First-principles data

compound; space group; case; theory; result
Pd5Pt4Bi; I4/mmm; (001) surface; r2SCAN meta-GGA; specific surface energy 1.25 J/m2
lithium manganese oxide (Li₂Mn₂O₇); C2/c, #15; -; HSE06 hybrid DFT; calculated direct gap Eg^dir 1.75 eV